{"formula": "Sc4RuPd2Zn", "sg": "C2/m", "xc": "HISS", "mean density of states in a window of roughly ±0.4 eV centred on EF [states/eV per atom]": 0.412}